DFT results

[r2SCAN with a full core hole] a-InGaZnO (In:Ga:Zn = 4:1:1), O atom (neighbours In at 2.10 Å (which has 5 O), In at 2.12 Å (5 O), In at 2.12 Å (5 O), In at 2.52 Å (6 O); 2.74 Å from the defect) at an O vacancy (charge +2; the missing O was bonded to 3 In and 1 Zn; nearest metals In at 2.3 Å, In at 2.4 Å, In at 2.4 Å, Zn at 2.7 Å and Ga at 3.6 Å), 1 eV broadening, energies calibrated against the measured ZnO peak (remark: not checked against measurements; a learned potential made the glass; includes a lasting rearrangement of the glass): maximum cross-section σ_max of the 1st of 4 O K-edge absorption peaks = 0.94 Mb, peak absorption cross section at the oxygen K edge (2nd peak out of 4) = 0.55 Mb, σ_abs at the 3rd of 4 O K-edge peaks = 0.62 Mb, cross section at the 4th of 4 maxima in the O K-edge XANES = 0.54 Mb
[harmonic transition-state theory on rev-vdW-DF2] reaction MoCp(CO)2(NO)* → Mo(cyclo[CCHCHCHCH])(CO)2(NO)* + H* on Mo(110) precovered with 1.1 (Cp) per nm², lateral cell area: 1.75 nm² (remark: this method missed its lab check on clean surfaces' barriers; it may split as it lands; the barrier may be too high, as the path starts above the reactants' lowest state; may be too fast, as any rise to the separated fragments isn't counted): log10(k1/s⁻¹), forward step, T = 200 °C = -9.4, log10(k1/s⁻¹), forward step, T = 300 °C = -5.6, log10(k1/s⁻¹), forward step, T = 400 °C = -2.9
[CCSD(T)//ωB97X-D3(BJ)] gas-phase DI channel e⁻ + CoOF2 → 2e⁻ + CoF2⁺ + O (remark: not checked against measurements; some of this molecule's thresholds have a large triples correction): thermochemical threshold at 0 K = 13.20 eV
[PBEsol + Boltzmann transport with electron-phonon scattering] intermetallic Hf2Hg (I4/mmm) (remark: the same calculation in r2SCAN missed its lab check on Hall coefficients for a constant mean free path; the lattice has imaginary phonons at 295 K in one or more functionals): ordinary Hall coefficient R0 at 295 K in a weak field parallel to a (negative for electron-like carriers) = 0.523 ×10⁻¹⁰ m³/C, low-field ordinary Hall coefficient RH at 295 K for B ∥ c = 0.919 ×10⁻¹⁰ m³/C, direction-averaged ordinary low-field Hall coefficient RH at 295 K (negative for electrons) = 0.655 ×10⁻¹⁰ m³/C, phonon-limited μH at 295 K (from directional averages) = 1.1 cm²/Vs
[B3LYP-D4/C-PCM] first intermediate in the aqueous cleavage of the Sn-O bond of Sn(OH)3-OGa(OH)2(H2O) (a cluster model of an oxide of In, Ga, Zn or Sn, such as IGZO or ITO) by HF with H3O⁺, 3 further explicit waters, etchant at 1 mol/L, its parts already together, a path on which the metal first binds the new group; at this point: with the bond whole and a new group other than water on the metal: d(Sn–O) for the bond to the leaving group = 2.111 Å, tin–fluorine distance in the new bond = 2.000 Å, angle between the newly formed bond and the leaving-group bond = 177 °
[PBEsol] fluorinated β-Ga2O3(010), with 2.9 terminal F and 8.7 bridging F per nm², band of the Ga-F stretch of F bonded to Ga (4 modes per cell), A_cell = 1.4 nm² (remark: such values missed their lab check in r2SCAN+rVV10): ω_harm (intensity-weighted mean) = 669 cm-1
[transition-state theory on rev-vdW-DF2//r2SCAN+rVV10] amorphous HfO2 surface bearing 6.7 OH groups per nm², reaction [C6H13S]* + HfCp(NMe2)3 → NMe2* + [C6H13S]Hf(C5H5)(NMe2)2 (HfCp(NMe2)3 = (cyclopentadienyl)tris(dimethylamido)hafnium) at a full inhibitor layer of hexanethiol (bound by HexSH + OH* → C6H13S* + H2O; 4.2 per nm²), less one molecule per cell,, 1.19 nm² supercell, gas pressure 10 Pa (remark: not checked against measurements; from a constrained structure, not a true saddle; one patch of a glass that a learned potential made; with estimated vibrations): log₁₀ of the net reaction rate per surface site (s⁻¹) at 150 °C, side reactions ignored = -20.3, log₁₀ of the net reaction rate per surface site (s⁻¹) at 250 °C, side reactions ignored = -17.8, log₁₀ of the net reaction rate per surface site (s⁻¹) at 350 °C, side reactions ignored = -16.1
[ωB97M-V//ωB97X-D3(BJ)] gas-phase dissociative ionization e⁻ + InMe2(OiPr) → InMe(OiPr)⁺ + CH3 + 2 e⁻ (remark: not checked against measurements): thermochemical threshold at 0 K = 9.02 eV
[r²SCAN] AlAs (F-43m), Bi on As's site at the intrinsic stacking fault on (111), charge 0 (remark: not checked against measurements): ΔE_seg (site adjacent to the fault plane, nearest position, negative = segregation favored) = -0.025 eV, change in fault energy per 1% of sites, estimated for a dilute random solid solution = 0.0 mJ/m²
[ωB97M-V//ωB97X-D3(BJ)] the gas-phase dissociation Ru(Me-amd)(CO)2 → Ru(CO)2 + Me-amd, Me-amd: N,N'-dimethylacetamidinato (remark: not checked against measurements): bond dissociation energy at 0 K = 4.01 eV
[rev-vdW-DF2] the reaction SiOC(CH3)(CHC(CH3)(O))* → acac* + Si* on Si-terminated IrSi(011) (axes b < a < c), acac: acetylacetonate (remark: this method missed its lab check): energy barrier for the surface reaction from the adsorbed initial state = 1.02 eV
[r2SCAN+rVV10] clean Si(001)-2×1, band of the P-H stretch of PH2 bonded to Si (2 modes per cell) at the reacting site after the step PH3(g) → PH2* + H* (at the two atoms of one dimer (bare Si and bare Si)), 2.4 nm² cell (remark: the product may have lower forms): harmonic wavenumber of the lowest mode in the band = 2336 cm-1, ν̃_harm of the band's highest-wavenumber component = 2356 cm-1